Calculated properties

## Pd8CuZn2 [C2/m]
r2SCAN results
density of states at the Fermi level: 0.73 per eV per atom

## Au2Pd7Y3 [R-3m]
r2SCAN results
density of states at the Fermi level: 0.41 per eV per atom

## Mg5ZnGa4 [P4/mmm]
r2SCAN results
density of states at the Fermi level: 0.31 per eV per atom

## TaGdSi [P4/nmm]
r2SCAN results
density of states at the Fermi level: 0.25 per eV per atom

## TiAsTe [Immm]
r2SCAN results
density of states at the Fermi level: 0.12 per eV per atom

## AgCa2GeSi2 [Fmmm]
r2SCAN results
density of states at the Fermi level: 0.14 per eV per atom

## Nb2MoIr [P4/mmm]
r2SCAN results
density of states at the Fermi level: 0.67 per eV per atom

## ScTi2Al2 [P4/mbm]
r2SCAN results
density of states at the Fermi level: 1.20 per eV per atom

## CuNi3Y4 [Pmm2]
r2SCAN results
density of states at the Fermi level: 0.71 per eV per atom

## Pb4Pt2BaNa [Amm2]
r2SCAN results
density of states at the Fermi level: 0.33 per eV per atom

## ZnZr4Sc5 [P4/mmm]
r2SCAN results
density of states at the Fermi level: 1.02 per eV per atom

## Al12ZrMg16 [R3m]
r2SCAN results
density of states at the Fermi level: 0.36 per eV per atom